Si2ON2 (Cmc21), Ce on Si's site by r2SCAN with HSE06 band edges (remark: not checked against measurements) -> 0–0 transition energy for hole capture starting from charge state -1 3.78 eV, reorganization energy for hole capture by the q = -1 defect 0.86 eV, mean phonon energy ħω for hole capture at q = -1 89 meV, Huang–Rhys factor S (lower bound, hole capture, q = -1) 9.6, classical barrier ΔE_b for non-radiative hole capture in the -1 charge state 2.48 eV, spectral width of the emission at T = 300 K (h⁺ capture, initial q = -1) 0.67 eV
rhombohedral TiBaO3 (R3m, #160), Cr in an interstitial position by HSE06 hybrid DFT (remark: a lower state may be missing; this method missed its lab check on levels) -> ZPL of the conduction-band-to-defect transition (initial charge state +3) 2.52 eV, relaxation energy E_rel (electron capture, initial charge +3) 0.94 eV, ⟨ħω⟩ (e⁻ capture, initial q = +3) 76 meV, HR factor S, lower limit (e⁻ capture, charge state +3) 12.3, classical electron capture barrier ΔE_b (initial charge +3) 0.67 eV, E_em (radiative e⁻ capture, initial charge +3) 1.58 eV
rutile TiO2, vanadium-on-Ti substitution by DD-RSH-CAM (remark: a charge may not be stable; this method missed its lab check on levels) -> 0–0 transition energy for hole capture starting from charge state -1 2.09 eV, reorganization energy for hole capture by the q = -1 defect 1.01 eV, mean phonon energy ħω for hole capture at q = -1 83 meV, Huang–Rhys factor S (lower bound, hole capture, q = -1) 12.2, classical barrier ΔE_b for non-radiative hole capture in the -1 charge state 0.29 eV, vertical emission energy for radiative hole capture by the -1 state 1.08 eV
cubic BAs (F-43m, #216), Fe in an interstitial position by DD-RSH-CAM (remark: a lower state may be missing; this method missed its lab check on levels) -> 0–0 transition energy for hole capture starting from charge state 0 1.19 eV, reorganization energy for hole capture by the q = 0 defect 0.08 eV, vertical emission energy for radiative hole capture by the 0 state 1.11 eV, spectral width of the emission at T = 300 K (h⁺ capture, initial q = 0) 0.15 eV
3C-SiC (F-43m, #216), Y-on-Si substitution by DD-RSH-CAM (remark: this method missed its lab check on levels) -> ZPL of the conduction-band-to-defect transition (initial charge state 0) 1.33 eV, relaxation energy E_rel (electron capture, initial charge 0) 0.58 eV, ⟨ħω⟩ (e⁻ capture, initial q = 0) 75 meV, HR factor S, lower limit (e⁻ capture, charge state 0) 7.7, classical electron capture barrier ΔE_b (initial charge 0) 0.25 eV, E_em (radiative e⁻ capture, initial charge 0) 0.75 eV
Ge-I, substitutional Pd by HSE06 hybrid DFT (remark: an unsure finite-size correction; this method missed its lab check on levels) -> 0–0 transition energy for hole capture starting from charge state -1 0.47 eV, reorganization energy for hole capture by the q = -1 defect 0.16 eV, mean phonon energy ħω for hole capture at q = -1 23 meV, Huang–Rhys factor S (lower bound, hole capture, q = -1) 6.9, classical barrier ΔE_b for non-radiative hole capture in the -1 charge state 0.15 eV, vertical emission energy for radiative hole capture by the -1 state 0.31 eV
Si2CN4 (Aea2, #41), Cl in an interstitial position by r2SCAN with HSE06 band edges (remark: a lower state may be missing) -> ZPL of the conduction-band-to-defect transition (initial charge state 0) 3.89 eV, relaxation energy E_rel (electron capture, initial charge 0) 1.24 eV, ⟨ħω⟩ (e⁻ capture, initial q = 0) 71 meV, classical electron capture barrier ΔE_b (initial charge 0) 1.43 eV, PL FWHM (300 K, electron capture, initial charge 0) 0.74 eV
ZnInGaO4 (R3m), Na on In's site by DD-RSH-CAM -> ZPL of the conduction-band-to-defect transition (initial charge state -1) 2.12 eV, relaxation energy E_rel (electron capture, initial charge -1) 1.29 eV, ⟨ħω⟩ (e⁻ capture, initial q = -1) 43 meV, HR factor S, lower limit (e⁻ capture, charge state -1) 30.1, classical electron capture barrier ΔE_b (initial charge -1) 0.13 eV, E_em (radiative e⁻ capture, initial charge -1) 0.83 eV
B-Ta2O5 (C2/c), Y on Ta's site by r2SCAN with HSE06 band edges + a polaron self-interaction correction (remark: a charge may not be stable) -> ZPL of the conduction-band-to-defect transition (initial charge state -1) 3.56 eV, relaxation energy E_rel (electron capture, initial charge -1) 1.39 eV, ⟨ħω⟩ (e⁻ capture, initial q = -1) 54 meV, HR factor S, lower limit (e⁻ capture, charge state -1) 25.7, classical electron capture barrier ΔE_b (initial charge -1) 0.85 eV, PL FWHM (300 K, electron capture, initial charge -1) 0.73 eV
hexagonal La2O3, Ti-on-La substitution by DD-RSH-CAM (remark: this method missed its lab check on levels) -> 0–0 transition energy for hole capture starting from charge state 0 4.57 eV, reorganization energy for hole capture by the q = 0 defect 1.64 eV, mean phonon energy ħω for hole capture at q = 0 69 meV, Huang–Rhys factor S (lower bound, hole capture, q = 0) 23.5, classical barrier ΔE_b for non-radiative hole capture in the 0 charge state 1.32 eV, vertical emission energy for radiative hole capture by the 0 state 2.94 eV
cubic Sc2O3 (Ia-3), Ti on Sc's site, on the 8a site with 6 O neighbours at a mean 2.12 Å by DD-RSH-CAM (remark: this method missed its lab check on levels) -> 0–0 transition energy for hole capture starting from charge state 0 4.26 eV, reorganization energy for hole capture by the q = 0 defect 1.33 eV, mean phonon energy ħω for hole capture at q = 0 74 meV, Huang–Rhys factor S (lower bound, hole capture, q = 0) 18.0, classical barrier ΔE_b for non-radiative hole capture in the 0 charge state 1.62 eV, vertical emission energy for radiative hole capture by the 0 state 2.93 eV
1T-HfS2 (P-3m1), Si on Hf's site by r2SCAN+rVV10 with HSE06 band edges (remark: a charge may not be stable) -> 0–0 transition energy for hole capture starting from charge state -1 1.56 eV, reorganization energy for hole capture by the q = -1 defect 0.26 eV, spectral width of the emission at T = 300 K (h⁺ capture, initial q = -1) 0.27 eV
alpha-GeTe (R3m, #160), Mn in an interstitial position by HSE06 hybrid DFT (remark: a lower state may be missing; this method missed its lab check on levels) -> 0–0 transition energy for hole capture starting from charge state +1 0.48 eV, reorganization energy for hole capture by the q = +1 defect 0.13 eV, mean phonon energy ħω for hole capture at q = +1 15 meV, Huang–Rhys factor S (lower bound, hole capture, q = +1) 9.0, classical barrier ΔE_b for non-radiative hole capture in the +1 charge state 0.22 eV, vertical emission energy for radiative hole capture by the +1 state 0.34 eV
Cu2O (Pn-3m, #224), N in an interstitial position by HSE06 hybrid DFT (remark: a lower state may be missing; this method missed its lab check on levels) -> ZPL of the conduction-band-to-defect transition (initial charge state +1) 1.05 eV, relaxation energy E_rel (electron capture, initial charge +1) 0.07 eV, E_em (radiative e⁻ capture, initial charge +1) 0.98 eV, PL FWHM (300 K, electron capture, initial charge +1) 0.14 eV
rutile GeO2 (P42/mnm, #136), Ta in an interstitial position by r2SCAN with HSE06 band edges (remark: a lower state may be missing; an unsure finite-size correction) -> ZPL of the conduction-band-to-defect transition (initial charge state +4) 2.07 eV, relaxation energy E_rel (electron capture, initial charge +4) 1.36 eV, ⟨ħω⟩ (e⁻ capture, initial q = +4) 52 meV, HR factor S, lower limit (e⁻ capture, charge state +4) 26.0, classical electron capture barrier ΔE_b (initial charge +4) 0.09 eV
β-Ga2O3 (C2/m, #12), Ni in an interstitial position by r2SCAN with HSE06 band edges (remark: a lower state may be missing) -> 0–0 transition energy for hole capture starting from charge state +1 2.49 eV, reorganization energy for hole capture by the q = +1 defect 1.57 eV, spectral width of the emission at T = 300 K (h⁺ capture, initial q = +1) 0.73 eV
molybdenite (MoS2) (P63/mmc, #194), Si-on-Mo substitution by DD-RSH-CAM -> 0–0 transition energy for hole capture starting from charge state -2 0.78 eV, reorganization energy for hole capture by the q = -2 defect 0.06 eV, vertical emission energy for radiative hole capture by the -2 state 0.73 eV, spectral width of the emission at T = 300 K (h⁺ capture, initial q = -2) 0.13 eV
α-Si3N4, Ar in an interstitial position by r2SCAN with HSE06 band edges (remark: the carriers may be the host's own; a lower state may be missing; a charge may not be stable) -> 0–0 transition energy for hole capture starting from charge state -2 5.25 eV, reorganization energy for hole capture by the q = -2 defect 2.05 eV, mean phonon energy ħω for hole capture at q = -2 68 meV, Huang–Rhys factor S (lower bound, hole capture, q = -2) 30.3, classical barrier ΔE_b for non-radiative hole capture in the -2 charge state 1.24 eV, spectral width of the emission at T = 300 K (h⁺ capture, initial q = -2) 0.94 eV
ZB GaAs, K-on-Ga substitution by DD-RSH-CAM (remark: a charge may not be stable) -> 0–0 transition energy for hole capture starting from charge state -2 0.80 eV
2H-MoSe2, Y-on-Mo substitution by DD-RSH-CAM (remark: the carriers may be the host's own; this method missed its lab check on levels) -> ZPL of the conduction-band-to-defect transition (initial charge state 0) 1.08 eV, relaxation energy E_rel (electron capture, initial charge 0) 0.03 eV, E_em (radiative e⁻ capture, initial charge 0) 1.05 eV, PL FWHM (300 K, electron capture, initial charge 0) 0.09 eV
zinc-blende ZnSe (F-43m), Ru on Zn's site by DD-RSH-CAM -> 0–0 transition energy for hole capture starting from charge state -1 2.13 eV, reorganization energy for hole capture by the q = -1 defect 0.22 eV, mean phonon energy ħω for hole capture at q = -1 24 meV, Huang–Rhys factor S (lower bound, hole capture, q = -1) 9.3, classical barrier ΔE_b for non-radiative hole capture in the -1 charge state 4.13 eV, vertical emission energy for radiative hole capture by the -1 state 1.91 eV
Al7InN8 (Cm, #8), Sb-on-In substitution, ordered phase of the alloy by DD-RSH-CAM (remark: a charge may not be stable) -> 0–0 transition energy for hole capture starting from charge state +1 3.80 eV, reorganization energy for hole capture by the q = +1 defect 1.14 eV, mean phonon energy ħω for hole capture at q = +1 73 meV, Huang–Rhys factor S (lower bound, hole capture, q = +1) 15.5, classical barrier ΔE_b for non-radiative hole capture in the +1 charge state 1.56 eV, vertical emission energy for radiative hole capture by the +1 state 2.66 eV
hexagonal BN, Ta-on-B substitution by HSE06 hybrid DFT -> 0–0 transition energy for hole capture starting from charge state 0 3.11 eV, reorganization energy for hole capture by the q = 0 defect 0.52 eV, mean phonon energy ħω for hole capture at q = 0 112 meV, Huang–Rhys factor S (lower bound, hole capture, q = 0) 4.6, classical barrier ΔE_b for non-radiative hole capture in the 0 charge state 3.19 eV, vertical emission energy for radiative hole capture by the 0 state 2.58 eV
Al7BN8 (Cm, #8), C-on-N substitution, ordered alloy, lattice site 2a, coordination shell B ×1, Al ×3 at avg. 1.83 Å by HSE06 hybrid DFT (remark: a charge may not be stable; not checked against measurements) -> ZPL of the conduction-band-to-defect transition (initial charge state 0) 3.44 eV, relaxation energy E_rel (electron capture, initial charge 0) 1.10 eV, ⟨ħω⟩ (e⁻ capture, initial q = 0) 78 meV, HR factor S, lower limit (e⁻ capture, charge state 0) 14.1, classical electron capture barrier ΔE_b (initial charge 0) 1.25 eV, E_em (radiative e⁻ capture, initial charge 0) 2.34 eV